First-principles data

We ran r2SCAN meta-GGA on Ca3Y3Ge4 (space group Amm2) and found that its reflectance (450 nm) is 45 %, its reflectance (550 nm) is 44 %, its reflectance (633 nm) is 43 % and its reflectance (650 nm) is 43 %.